{"formula": "4H-silicon carbide", "case": "As_Si–V_Si center, in the lowest-energy configuration along its migration path", "xc": "r2SCAN", "remark": "a rival form or path lies close; the supercell may bias an open shell's anisotropy; not checked against measurements", "lowest principal value of the elastic dipole tensor for q = -2, EF = E_VBM (positive = expansive) [eV]": 2.5, "median eigenvalue of Pij for q = -2 and EF = Ev (positive = lattice expansion) [eV]": 7.1, "largest eigenvalue of the defect force-dipole tensor at charge -2, with the Fermi level at the valence band edge (positive when the defect expands the lattice) [eV]": 14.4}
{"formula": "Ca adatom on the Ca/Si-terminated (10-11) surface of R-3m CaSi2", "case": "most stable bulk-truncated termination", "xc": "RPBE", "remark": "not checked against measurements; uses lower magnetic states in which it wasn't relaxed; this ideal face wouldn't be stable in equilibrium", "effective energy of formation at 300 °C with respect to the bulk stoichiometric crystal [eV]": 0.47}
{"formula": "fluorite calcium fluoride", "case": "Zr_Ca defect", "xc": "HSE06", "shortest Zr–F bond length, q = +2 [Å]": 2.13, "Zr displacement from the ideal lattice site, charge state +2 [Å]": 0.00}
{"formula": "boron-doped SiGe (F-43m) with a dopant concentration of 8.7×10²⁰ atoms/cm³ (3.7% of the germanium replaced)", "case": "ordered alloy, neutral dopants in a periodic supercell, undoped r2SCAN lattice parameters, without SOC", "xc": "r2SCAN", "remark": "the same calculation in HSE06 missed its lab check", "hole optical effective mass [m_e]": 0.328, "unscreened plasma frequency [eV]": 1.91}
{"formula": "polar orthorhombic (Pca21) ZrO2 with Ba on 3.12% of the cation sites and compensating vacancies on 1.56% of the O sites", "case": "stress-free, one quasi-random Zr31BaO63 cell, single domain, axis 1 the long one and 3 along the polarization as counted from fluorite", "xc": "PBEsol", "remark": "not checked against measurements", "stiffness coefficient C11 [GPa]": 345, "stiffness coefficient C22 [GPa]": 339, "stiffness coefficient C33 [GPa]": 341, "stiffness coefficient C23 [GPa]": 114, "stiffness coefficient C13 [GPa]": 106, "stiffness coefficient C12 [GPa]": 133}
{"formula": "EI fragmentation CH3CO + e⁻ → [CH3]⁺ + CO + 2e⁻ (gas phase)", "case": "parent molecule: acetyl radical", "xc": "PBE0-D3(BJ)//ωB97X-D3(BJ)", "remark": "not checked against measurements", "minimum energy thermochemically required for the reaction at 0 K [eV]": 10.76}
{"formula": "amorphous oxide with a metal composition of In:Ga:Zn = 1:3:6", "case": "O atom (bonded to 1 Ga and 3 Zn; 3.78 Å from the defect) at interstitial H (charge +1; as a hydroxyl; nearest metals Zn at 2.4 Å, Ga at 2.4 Å, Ga at 2.5 Å, Ga at 2.5 Å and Zn at 2.6 Å)", "xc": "HSE06 on r2SCAN geometries", "remark": "such values missed their lab check; a learned potential made the glass; includes a lasting rearrangement of the glass", "C_Q(¹⁷O) [MHz]": 2.88}
{"formula": "bare (100) face of TiN", "case": "bis(ethylcyclopentadienyl)ruthenium adsorbed on a full inhibitor layer of benzenethiol (bound by PhSH → C6H5S* + ½ H2; 2.8 per nm²), less one molecule per cell,, 1.78 nm² surface unit cell", "xc": "r2SCAN+rVV10", "remark": "not checked against measurements; its electronic state is in doubt", "molecular E_ads, negative for exothermic adsorption [eV]": -0.91}